Simulation summary

[HSE06-D3(BJ)//r2SCAN+rVV10] amorphous SiO₂ with a surface OH density of 4.1 nm⁻², etch step (*O)2SiF2 + H2(g) → (*O)SiHF2 + *OH (H2 breaking the Si-O back bond; once the site has reacted with 1 HF), cleavage of the 1.61 Å bond of the Si initially coordinated by F at 1.57 and 1.58 Å and O at 1.60 and 1.61 Å, cell area 1.45 nm² (remark: r2SCAN+rVV10 missed its lab check on barriers; one patch of a glass that a learned potential made; one site of one small amorphous model; the surface is metastable, as it has a lower form): activation barrier (from the adsorbed state) = 2.35 eV, transition-state energy (relative to the separated reactants) = 2.29 eV, reverse barrier = 1.60 eV
[ωB97M-V//r2SCAN+rVV10 with a CCSD(T) cluster correction] hydrogen-covered silicon (001)-2×1 surface with its in-plane lattice parameter changed by +3.0%, reaction SiCl2(g) + H* → SiHCl2* (insertion in a surface bond) at a surface Si atom, lateral cell area of 2.51 nm² (remark: not checked against measurements): activation barrier (from the adsorbed state) = 0.77 eV, transition-state energy (relative to the separated reactants) = 0.18 eV, reverse barrier = 2.15 eV, overall barrier (largest rise from any state to a later one) = 0.77 eV